Computed values

Formula  Space group  Theory  Result
orthorhombic UPtGe  Pnma  r2SCAN  minimum Pt–Ge interatomic distance 2.56 Å; minimum U–Pt interatomic distance 2.98 Å
tetragonal CoFeSe<sub>2</sub>  P-4m2  r2SCAN+rVV10  minimum Co–Se interatomic distance 2.41 Å; minimum Fe–Se interatomic distance 2.41 Å
monoclinic CaCuZn<sub>11</sub>  C2/m  r2SCAN  minimum Cu–Zn interatomic distance 2.52 Å; distance between nearest zinc atoms 2.52 Å; minimum Ca–Zn interatomic distance 3.12 Å
LaScCu4  P6/mmm  r2SCAN  distance between nearest copper atoms 2.45 Å; minimum Sc–Cu interatomic distance 2.80 Å; minimum La–Cu interatomic distance 3.23 Å
Sc2Ru5GaSi2  P4/mbm  r2SCAN  minimum Ru–Si interatomic distance 2.33 Å; minimum Ru–Ga interatomic distance 2.61 Å; minimum Sc–Si interatomic distance 2.72 Å
hexagonal Hf<sub>3</sub>Ir<sub>3</sub>GaGe<sub>2</sub>  P-62m  r2SCAN  minimum Ir–Ge interatomic distance 2.51 Å; minimum Ir–Ga interatomic distance 2.56 Å; minimum Hf–Ge interatomic distance 2.78 Å
monoclinic CrTi<sub>2</sub>S<sub>6</sub>  C2/m  r2SCAN+rVV10  minimum Ti–S interatomic distance 2.36 Å; minimum Cr–S interatomic distance 2.37 Å
monoclinic C<sub>6</sub>H<sub>8</sub>N<sub>2</sub>  P2<sub>1</sub>/c  r2SCAN+rVV10  minimum C–H interatomic distance 1.09 Å; minimum C–N interatomic distance 1.33 Å
Sc6C2OS3  C2/m  r2SCAN  minimum Sc–C interatomic distance 2.31 Å; minimum Sc–O interatomic distance 2.36 Å; minimum Sc–S interatomic distance 2.57 Å
monoclinic C<sub>14</sub>H<sub>19</sub>NO<sub>5</sub>S  P2<sub>1</sub>  r2SCAN+rVV10  minimum H–N interatomic distance 1.02 Å; minimum C–H interatomic distance 1.08 Å; minimum C–O interatomic distance 1.21 Å; distance between nearest carbon atoms 1.39 Å; minimum O–S interatomic distance 1.43 Å; minimum C–N interatomic distance 1.47 Å
tetragonal MnNi<sub>14</sub>Sb  P4/mmm  r2SCAN  distance between nearest nickel atoms 2.44 Å; minimum Mn–Ni interatomic distance 2.52 Å; minimum Ni–Sb interatomic distance 2.52 Å
tetragonal NaCr<sub>2</sub>ThO<sub>8</sub>  I-4m2  r2SCAN+U  minimum Cr–O interatomic distance 1.64 Å; minimum Th–O interatomic distance 2.32 Å; minimum Na–O interatomic distance 2.39 Å